* cubic K4SnO(311) in F-43m: learned potential, on a structure that it relaxed and DFT didn't machine-learning force field (MLFF) adsorption energy ΔE_ads of N at a geometry relaxed only with the MLFF 0.95 eV
* orthorhombic La2Ni3(010) in Cmcm: learned potential, on a structure that it relaxed and DFT didn't machine-learning force field (MLFF) adsorption energy ΔE_ads of N at a geometry relaxed only with the MLFF -1.29 eV
* cubic Fe2CoRu(110) in Fm-3m, slab: large: learned potential, on a structure that it relaxed and DFT didn't machine-learning force field (MLFF) adsorption energy ΔE_ads of N at a geometry relaxed only with the MLFF -0.94 eV, machine-learning force field (MLFF) adsorption energy ΔE_ads of O at a geometry relaxed only with the MLFF -0.58 eV, E_ads(N) − E_ads(O) from an MLIP (MLIP-relaxed structure, no DFT relaxation) -0.35 eV
* C14 Laves phase ScTc2(0001): learned potential, on a structure that it relaxed and DFT didn't machine-learning force field (MLFF) adsorption energy ΔE_ads of N at a geometry relaxed only with the MLFF -1.12 eV, machine-learning force field (MLFF) adsorption energy ΔE_ads of O at a geometry relaxed only with the MLFF -1.78 eV, E_ads(N) − E_ads(O) from an MLIP (MLIP-relaxed structure, no DFT relaxation) 0.66 eV
* cubic Mn3Os4Si(110) in Im-3m, slab: large: learned potential, on a structure that it relaxed and DFT didn't machine-learning force field (MLFF) adsorption energy ΔE_ads of N at a geometry relaxed only with the MLFF -1.17 eV, machine-learning force field (MLFF) adsorption energy ΔE_ads of O at a geometry relaxed only with the MLFF -0.65 eV, E_ads(N) − E_ads(O) from an MLIP (MLIP-relaxed structure, no DFT relaxation) -0.52 eV
* Ca2Os3Zn in P63/mmc, (0001) surface, slab: large: learned potential, on a structure that it relaxed and DFT didn't machine-learning force field (MLFF) adsorption energy ΔE_ads of N at a geometry relaxed only with the MLFF -0.69 eV, machine-learning force field (MLFF) adsorption energy ΔE_ads of O at a geometry relaxed only with the MLFF -0.15 eV, E_ads(N) − E_ads(O) from an MLIP (MLIP-relaxed structure, no DFT relaxation) -0.54 eV
* Mn2Os3Si in Immm, (100) surface, slab: large: learned potential, on a structure that it relaxed and DFT didn't machine-learning force field (MLFF) adsorption energy ΔE_ads of N at a geometry relaxed only with the MLFF -0.95 eV, machine-learning force field (MLFF) adsorption energy ΔE_ads of O at a geometry relaxed only with the MLFF -0.67 eV, E_ads(N) − E_ads(O) from an MLIP (MLIP-relaxed structure, no DFT relaxation) -0.28 eV